Simulation summary

Task: estimate the optB88-vdW result for a monoclinic TaNb2Al9(1 1 0) slab (space group C2/m) (t_film = 10.5 Å).
Answer: work function 3.8 eV

Q: What does HSEsol give for a tetragonal TiAg4(1 0 0) slab (space group I4/m) (t_film = 9.6 Å)?
A: The work function is 4.4 eV.

Q: What does vdW-DF3-opt2 give for the (101) surface of Sr4Mg3 (space group I4/mmm) (8.1 Å film)?
A: The work function is 2.8 eV.

Task: estimate the r²SCAN result for a tetragonal Ru3PtGeSi3(1 1 0) slab (space group P4mm) (t_film = 6.3 Å).
Answer: work function 4.9 eV

Task: estimate the PBEsol result for an Ag(3 1 1) slab (t_film = 12.2 Å).
Answer: work function 4.4 eV
As measured, Ag (Fm-3m) has a work function of 4.7 eV (photoelectric).

Q: What does LDA give for a (010)-cut slab of MgZrNi2 (ca. 10 Å thick, in the ordered crystal's own setting, outermost Mg sites occupied by Cd)?
A: The work function is 4.2 eV.

Q: What does BLYP give for the (110) surface of Ti3RhZn2 (space group P4mm) (8.8 Å film)?
A: The work function is 3.4 eV.

Q: What does HSE06 give for a (010) film of Fe2CoPt3 (about 11 Å thick ({110} on the underlying tetragonal axes))?
A: The work function is 4.7 eV.

Task: estimate the HSE06 result for a rhombohedral Hf2Ti2C3N(11-20) slab (space group R-3m) (t_film = 4.7 Å).
Answer: work function 3.7 eV

Task: estimate the PBEsol result for the (001) surface of TaPd3 (space group P21/m) (9.0 Å film).
Answer: work function 4.9 eV

Q: What does MS-B86bl give for a tetragonal VW(1 0 1) slab (space group P4/nmm) (t_film = 8.2 Å)?
A: The work function is 4.1 eV.

Q: What does r²SCAN give for a (0001) film of Cu2Sn3 (about 13 Å thick, with Sb for the outermost Sn) (remark: doubtful)?
A: The work function is 4.7 eV.

Q: What does HSEsol give for a 2D sheet of monoclinic ZrNbTe4 (space group C2/m) (1 ML)?
A: The work function is 4.8 eV.

Q: What does rev-vdW-DF2 give for an orthorhombic TaRhP(0 1 0) slab (space group Pnma) (t_film = 7.5 Å)?
A: The work function is 4.9 eV.

Q: What does r²SCAN give for the (100) surface of Nb6VPt (space group I4/mmm) (4.6 Å film)?
A: The work function is 4.3 eV.

Task: estimate the r²SCAN result for an orthorhombic BaEu2NiO5(1 0 0) slab (space group Immm) (t_film = 5.7 Å).
Answer: work function 3.5 eV